Computed values

[DFT-HSE06] CuZnGePN4 (I-4): complexity factor of the electrons in HSE06 = 1, electron mass in HSE06, in the lightest direction = 0.33 mₑ, electron mass in HSE06, in the heaviest direction = 0.34 mₑ, least vertical distance from the electrons' band to the next, near its edge, in HSE06 = 0.56 eV, assured complexity factor of the electrons in HSE06 = 1, assured density-of-states mass of the electrons in HSE06 = 0.33 mₑ
[DFT-HSE06] Be2 Te3 Zn1 (#186): complexity factor of the electrons in HSE06 = 13.7, electron mass in HSE06, in the lightest direction = 0.37 mₑ, electron mass in HSE06, in the heaviest direction = 1.09 mₑ, least vertical distance from the electrons' band to the next, near its edge, in HSE06 = 0.00 eV, assured complexity factor of the electrons in HSE06 = 13.7, assured density-of-states mass of the electrons in HSE06 = 2.69 mₑ
[DFT-HSE06] Cd1 Cs1 Sm1 Te3 (#63) (remark: without spin-orbit coupling): complexity factor of the electrons in HSE06 = 1.7, electron mass in HSE06, in the lightest direction = 0.24 mₑ, electron mass in HSE06, in the heaviest direction = 1.99 mₑ, least vertical distance from the electrons' band to the next, near its edge, in HSE06 = 0.16 eV, assured complexity factor of the electrons in HSE06 = 1.7, assured density-of-states mass of the electrons in HSE06 = 0.78 mₑ
[DFT-HSE06] Ga1 P1 S1 Zn1 (#160): complexity factor of the electrons in HSE06 = 3.2, electron mass in HSE06, in the lightest direction = 0.27 mₑ, electron mass in HSE06, in the heaviest direction = 0.44 mₑ, least vertical distance from the electrons' band to the next, near its edge, in HSE06 = 0.23 eV, assured complexity factor of the electrons in HSE06 = 1.9, assured density-of-states mass of the electrons in HSE06 = 0.45 mₑ
[DFT-HSE06] As1 S1 Sc1 Se2 (#62): complexity factor of the electrons in HSE06 = 2.7, electron mass in HSE06, in the lightest direction = 0.18 mₑ, electron mass in HSE06, in the heaviest direction = 3.00 mₑ, least vertical distance from the electrons' band to the next, near its edge, in HSE06 = 0.08 eV, assured complexity factor of the electrons in HSE06 = 2.7, assured density-of-states mass of the electrons in HSE06 = 0.84 mₑ
[DFT-HSE06] Ga1 Ge1 Se1 (#164): complexity factor of the electrons in HSE06 = 0.9, electron mass in HSE06, in the lightest direction = 0.12 mₑ, electron mass in HSE06, in the heaviest direction = 0.12 mₑ, least vertical distance from the electrons' band to the next, near its edge, in HSE06 = 0.56 eV, assured complexity factor of the electrons in HSE06 = 0.9, assured density-of-states mass of the electrons in HSE06 = 0.11 mₑ
[DFT-HSE06] In1 S2 Y1 (#166): complexity factor of the electrons in HSE06 = 3.4, electron mass in HSE06, in the lightest direction = 0.65 mₑ, electron mass in HSE06, in the heaviest direction = 1.07 mₑ, least vertical distance from the electrons' band to the next, near its edge, in HSE06 = 0.21 eV, assured complexity factor of the electrons in HSE06 = 3.4, assured density-of-states mass of the electrons in HSE06 = 2.00 mₑ
[DFT-HSE06] Cd3Zn2TeSe4 (Imm2): complexity factor of the electrons in HSE06 = 0.9, electron mass in HSE06, in the lightest direction = 0.12 mₑ, electron mass in HSE06, in the heaviest direction = 0.12 mₑ, least vertical distance from the electrons' band to the next, near its edge, in HSE06 = 1.85 eV, assured complexity factor of the electrons in HSE06 = 0.9, assured density-of-states mass of the electrons in HSE06 = 0.12 mₑ